Computed values

crystal; symmetry; system; method; Seebeck coefficient at 600 K and a carrier concentration of 1e+18 cm⁻³ [uV/K]; Seebeck coefficient at 600 K and a carrier concentration of 1e+19 cm⁻³ [uV/K]; Seebeck coefficient at 600 K and a carrier concentration of 1e+20 cm⁻³ [uV/K]; Seebeck coefficient at 600 K and a carrier concentration of 1e+21 cm⁻³ [uV/K]
In2 S1 Te2; Imm2; hole transport; r2SCAN+SOC; 587; 394; 227; 115